Calculated properties

r2SCAN+D3(BJ) gives a neutral In vacancy (11-fold site) in CuIn2 (I41/acd) (24-atom cell, Cu-rich) a defect formation enthalpy ΔH_f of 1.16 eV.
PBEsol+DMFT gives a neutral vacant Fe site in YNb2Fe2 (#139) (periodic cell with 25 atoms) a long-time d-shell moment in the paramagnet (maximum over sites) of 2.303 Bohr magnetons and a largest equal-time local magnetic moment of any d shell of 2.650 Bohr magnetons.
HSE06 gives the (11-20) surface plane of KScO2 (#194) (4.8 Å slab) a surface energy σ of 1.16 J m⁻².
GGA-PBEsol gives the (100) surface plane of Nb2Se (#12) (20.8 Å slab) a WF of 3.97 eV.
LDA predicts that KIrTe2 (#12) (remark: doubtful) has an average electron effective mass of 0.22 m0.
PET-OMat-S (machine-learned potential) predicts that Sr3Ga4 (#71) has a G_Hill of 18.59 GPa, an aggregate Young's modulus Y (VRH) of 46.49 GPa, a Poisson's ratio (Hill) of 0.250, a longitudinal wave velocity of the polycrystalline aggregate of 3.579 km s⁻¹, a transverse elastic wave velocity in the polycrystal of 2.066 km s⁻¹ and a θ_D from the mean sound velocity of 221.0 K.
r²SCAN gives a neutral Cu-on-Rh antisite defect (next to 4 Al and 4 Cu) in Rh5CuAl4 (#123) (periodic cell with 40 atoms) an electronic density of states near the Fermi level (within about 0.4 eV) of 0.278 states/eV per atom.
PET-OMat-S (machine-learned potential) gives a Si-for-Ga substitution in CsGaSe2 (#15) (1-in-8 replacement) an energy of substitution of 0.82 eV.